LDA predicts that Ga2Ce in P6/mmm, No. 191 has a density of states within about 0.2 eV of the Fermi level of 2.715 states/eV per atom, a mean Fermi velocity of 0.773 10⁵ m/s, a spin polarisation near the Fermi level of 70.17 % and a largest spin moment on one atom of 0.479 μB. r2SCAN gives RhCaAsF in P4/nmm, No. 129 a volume of 17 Å³/atom. r2SCAN predicts that Zn20Fe2Ti in Fd-3m, No. 227 has a density of 7.656 g/cm³, a mean distance to the nearest neighbour of 2.538 Å, a lattice constant a of 13.65 Å and a mean distance from Ti to its 16 nearest neighbours of 2.985 Å. MS-PBEl gives AgSrSi in P6_3/mmc, No. 194 a density of states within about 0.4 eV of the Fermi level of 0.635 states/eV per atom.